When tetragonal Ca$_{5}$Se$_{4}$Te [I4/m] (-3% biaxial strain in the (001) plane) is calculated with M06, the computed minimum direct band gap is 4.111 eV.
When Ag2HSeI [P21/m] (on the lattice of K2HSeI) is calculated with DFT-r2SCAN (remark: doubtful: a control may not isolate what it is meant to, or may not be quite as described), the computed minimum direct band gap is 1.832 eV.
When KLiBe2Sb2 [P-3m1] is calculated with DFT-HSE06, the computed minimum direct band gap is 1.801 eV.
We ran DFT-PBEsol on rhombohedral In$_{3}$GaP$_{3}$Sb [R3m] (remark: doubtful: the gap is so narrow that the bands may be crossed or inverted) and found that its computed minimum direct band gap is 0.022 eV.